DFT results

## SrLaCoRuO₆ [Pc, #7]
r2SCAN+U results
minimum ruthenium–oxygen bond distance d_min: 1.94 Å
minimum cobalt–oxygen bond distance d_min: 2.06 Å
minimum lanthanum–oxygen bond distance d_min: 2.41 Å
minimum strontium–oxygen bond distance d_min: 2.49 Å

## MnInO₃ [P1̄, #2]
r2SCAN+U results
minimum manganese–oxygen bond distance d_min: 1.90 Å
minimum indium–oxygen bond distance d_min: 2.08 Å

## ScZr₂Ga₆ [P6/mmm, #191]
r²SCAN results
first-neighbor distance r(Ga–Ga): 2.36 Å
minimum scandium–gallium bond distance d_min: 3.00 Å
minimum zirconium–gallium bond distance d_min: 3.00 Å

## Fe₂PtCu [P4/mmm, #123]
r²SCAN results
first-neighbor distance r(Fe–Fe): 2.58 Å
minimum platinum–copper bond distance d_min: 2.58 Å

## YZrIrO₆ [P3̄1c, #163]
r²SCAN results
minimum iridium–oxygen bond distance d_min: 1.97 Å
minimum zirconium–oxygen bond distance d_min: 2.10 Å
minimum yttrium–oxygen bond distance d_min: 2.29 Å

## Sc₂Mg₅Zr [I4/mmm, #139]
r²SCAN results
first-neighbor distance r(Mg–Mg): 3.06 Å
minimum magnesium–zirconium bond distance d_min: 3.06 Å
minimum scandium–magnesium bond distance d_min: 3.10 Å

## WTe₂Cl₆ [P2₁/c, #14]
r2SCAN+U+rVV10 results
minimum tungsten–chlorine bond distance d_min: 2.28 Å
first-neighbor distance r(Te–Te): 2.70 Å

## SrMg₆Al₂ [P4/mmm, #123]
r²SCAN results
first-neighbor distance r(Al–Al): 2.62 Å
minimum magnesium–aluminum bond distance d_min: 2.83 Å
first-neighbor distance r(Mg–Mg): 3.15 Å
minimum strontium–aluminum bond distance d_min: 3.56 Å

## La₇Co₂In₂ [Cmmm, #65]
r²SCAN results
minimum lanthanum–cobalt bond distance d_min: 2.71 Å
first-neighbor distance r(In–In): 2.80 Å

## Cu2Mn3Sn(PO4)6 [P1]
r2SCAN+U results
minimum phosphorus–oxygen bond distance d_min: 1.49 Å
minimum manganese–oxygen bond distance d_min: 1.84 Å
minimum copper–oxygen bond distance d_min: 1.97 Å
minimum tin–oxygen bond distance d_min: 1.97 Å

## Pb2PuO5 [C2/m]
r²SCAN results
minimum plutonium–oxygen bond distance d_min: 1.89 Å
minimum lead–oxygen bond distance d_min: 2.28 Å

## NaAu(SO₄)₂ [P2₁/c, #14]
r²SCAN results
minimum sulfur–oxygen bond distance d_min: 1.43 Å
minimum gold–oxygen bond distance d_min: 2.00 Å
minimum sodium–oxygen bond distance d_min: 2.28 Å

## YAlCO [R3̄m, #166]
r²SCAN results
minimum aluminum–oxygen bond distance d_min: 1.82 Å
minimum aluminum–carbon bond distance d_min: 2.11 Å
minimum yttrium–oxygen bond distance d_min: 2.26 Å
minimum yttrium–carbon bond distance d_min: 2.56 Å

## CeNpN₂Te [I4mm, #107]
r²SCAN results
minimum neptunium–nitrogen bond distance d_min: 2.24 Å
minimum cerium–nitrogen bond distance d_min: 2.30 Å
minimum cerium–tellurium bond distance d_min: 3.48 Å

## Ca₃Si₂N₂ [P2₁/m, #11]
r²SCAN results
minimum silicon–nitrogen bond distance d_min: 1.73 Å
first-neighbor distance r(Si–Si): 2.30 Å
minimum calcium–nitrogen bond distance d_min: 2.35 Å

## Ra4YMn3O12 [R-3m]
r2SCAN+U results
minimum manganese–oxygen bond distance d_min: 1.84 Å
minimum yttrium–oxygen bond distance d_min: 2.23 Å
minimum radium–oxygen bond distance d_min: 2.93 Å

## Tl₃NiMn₂Cl₉ [P3̄m1, #164]
r2SCAN+U results
minimum nickel–chlorine bond distance d_min: 2.42 Å
minimum manganese–chlorine bond distance d_min: 2.50 Å
minimum thallium–chlorine bond distance d_min: 3.48 Å

## Ca₅CuZn₄ [P4/mmm, #123]
r²SCAN results
minimum calcium–copper bond distance d_min: 3.10 Å
minimum calcium–zinc bond distance d_min: 3.15 Å

## Rb₃As [P6₃/mmc, #194]
r2SCAN+rVV10 results
minimum rubidium–arsenic bond distance d_min: 3.48 Å

## CsKU₂O₇ [P4/mmm, #123]
r²SCAN results
minimum uranium–oxygen bond distance d_min: 1.87 Å
minimum potassium–oxygen bond distance d_min: 2.92 Å
minimum cesium–oxygen bond distance d_min: 3.35 Å

## BaAg₂OsBr₈ [P1̄, #2]
r2SCAN+rVV10 results
minimum osmium–bromine bond distance d_min: 2.45 Å
minimum silver–bromine bond distance d_min: 2.79 Å
minimum barium–bromine bond distance d_min: 3.22 Å

## Ca₂CoRh₂ [Immm, #71]
r²SCAN results
minimum cobalt–rhodium bond distance d_min: 2.47 Å
minimum calcium–rhodium bond distance d_min: 3.01 Å

## Hf₂Sn [Cmmm, #65]
r²SCAN results
minimum hafnium–tin bond distance d_min: 3.00 Å
first-neighbor distance r(Hf–Hf): 3.02 Å

## Na₃Bi₂Cl₉ [P321, #150]
r2SCAN+rVV10 results
minimum sodium–chlorine bond distance d_min: 2.58 Å
minimum bismuth–chlorine bond distance d_min: 2.60 Å

## Sm(OH)₂F [P2₁/m, #11]
r²SCAN results
minimum oxygen–hydrogen bond distance d_min: 0.96 Å
minimum samarium–fluorine bond distance d_min: 2.40 Å

## La4Sn3 [I-43d]
r²SCAN results
minimum lanthanum–tin bond distance d_min: 3.26 Å

## Ba₂Rh₃PdBi₄ [P4̄m2, #115]
r2SCAN+rVV10 results
minimum rhodium–bismuth bond distance d_min: 2.70 Å
minimum palladium–bismuth bond distance d_min: 2.76 Å
minimum barium–rhodium bond distance d_min: 3.56 Å

## ZrFeSi [P4/nmm, #129]
r²SCAN results
minimum iron–silicon bond distance d_min: 2.46 Å
minimum zirconium–silicon bond distance d_min: 2.73 Å

## KRhF₅ [Imma, #74]
r²SCAN results
minimum rhodium–fluorine bond distance d_min: 1.89 Å
minimum potassium–fluorine bond distance d_min: 2.67 Å

## Ti2PdC [Cmcm]
r²SCAN results
minimum titanium–carbon bond distance d_min: 2.08 Å
minimum titanium–palladium bond distance d_min: 2.66 Å

## Zr3Mn2In [P4/mmm]
r²SCAN results
minimum zirconium–manganese bond distance d_min: 2.93 Å
first-neighbor distance r(In–In): 3.12 Å

## SrAuScTe₃ [Cmcm, #63]
r2SCAN+rVV10 results
minimum gold–tellurium bond distance d_min: 2.71 Å
minimum scandium–tellurium bond distance d_min: 2.97 Å
minimum strontium–tellurium bond distance d_min: 3.38 Å